Simulation summary

Stillinger-Weber (force field) run on Zn2SSe in P3m1, -0.5% biaxial strain in the (0001) plane finished: V/N = 21.3 Å³ per atom
GGA-PBEsol run on TaSc2Ru3 in P4/mmm, on the lattice of TaTi2Ru3 finished: electronic density of states near the Fermi level (within about 0.2 eV) = 0.288 states/eV per atom
HSE run on Hf3Pb in Cmcm, no. 63 (remark: without LO-TO splitting) finished: highest phonon wavenumber at q = 0 (without LO–TO splitting) = 144 cm⁻¹
GGA-PBEsol run on Ga2Al2AsSb3 in P3m1, no. 156, (11-20)-plane biaxial strain: -2% finished: electronic density of states near the Fermi level (within about 0.2 eV) = 0.034 states/eV per atom, energy difference ΔE with respect to the unstrained lattice = 7.807 meV atom⁻¹, average in-plane normal stress (+ tensile, − compressive) = -2.307 GPa
HSE run on Mo2B in P-31m, no. 162 finished: C33 = 463.5 GPa, C44 = 175.7 GPa, highest Gamma-point phonon wavenumber of the calculated cell = 717.0 cm⁻¹, Poisson's ratio (Hill) = 0.276, longitudinal sound velocity vl (polycrystalline) = 7.380 km s⁻¹, transverse wave speed cT in a polycrystalline solid = 4.104 km s⁻¹
PET-OMat-S (machine-learned potential) run on HgMg3SeTe3 in P3m1, no. 156 finished: frequency of the lowest Γ-point optical mode (negative values denote imaginary frequencies) = 22.37 cm⁻¹
MACE-MPA-0 (machine-learned potential) run on HfZr3B4 in Cm, no. 8 finished: bulk elastic modulus = 141 GPa
MS1 run on NbIr4 in I4/m finished: electronic density of states near the Fermi level (within about 0.2 eV) = 0.771 states/eV per atom
PET-OMat-S (machine-learned potential) run on osbornite (TiN) finished: highest Gamma-point phonon wavenumber of the calculated cell = 529.3 cm⁻¹
GGA-PBEsol run on TiNbTaN3 in Cm, no. 8 finished: bulk elastic modulus = 322 GPa
rVV10 run on N2O in Pnma, no. 62, 2 GPa finished: V/N = 12.9 Å³ per atom
r²SCAN run on wurtzite CdSe in P63mc, no. 186, [11-20] axis strained uniaxially by +1.5% finished: mean lateral strain ε_lat = -0.553 %
WC run on BaNi2Si2N in I4/mmm finished: E_f = -0.74 eV per atom
MACE-MPA-0 (machine-learned potential) run on AgInRuH6 in P312, no. 149 finished: frequency of the lowest Γ-point optical mode (negative values denote imaginary frequencies) = 34.38 cm⁻¹
HISS run on AlSb in P42/mnm, no. 136, constrained to the GaSb lattice finished: computed Eg^dir = 1.854 eV; vs observed: unstrained AlSb (zincblende, F-43m): smallest direct gap = 2.32 eV (77 K, optical)
GGA-PBEsol run on NbVN in P31m, no. 157 (remark: without LO-TO splitting) finished: highest phonon wavenumber at q = 0 (without LO–TO splitting) = 630 cm⁻¹